Simulation summary

Compound & System & Method & As-In distance at the transition state (a bond that the reaction forms) [Å] & H-P distance at the transition state (a bond that the reaction forms) [Å] & As-H distance at the transition state (a bond that the reaction breaks) [Å] & Lower bound on the transition state's imaginary frequency [cm-1] \\
\hline
clean InP(110) & reaction AsH2C(CH3)3(g) → AsHC(CH3)3* + H* (dissociative adsorption; AsHC(CH3)3 goes to the In atom and H to the P atom) at two bonded surface atoms (bare In and bare P), 1.47 nm² cell & r2SCAN+rVV10 & 2.66 & 1.71 & 1.84 & 693 \\